When Pd on the Zr site (PdZr) in monoclinic zirconium oxide [P2_1/c] (charge +1, spin 1/2, about C1 symmetry, nucleus: Zr with 7 O at 2.04 to 2.30 Å, 4.78 Å from the atom with the most spin) is calculated with HSE06 hybrid DFT (remark: hardly checked against measurements for such a metal; a lower, rearranged state exists; the isotropic part is numerically unsure by about 3 MHz; the isotropic part lacks core polarization), the smallest-magnitude principal value of the ⁹¹Zr hyperfine tensor is 0.02 MHz, the A(⁹¹Zr) principal value (middle in magnitude) is -0.03 MHz and the ⁹¹Zr principal hyperfine coupling constant of largest magnitude is -1.66 MHz.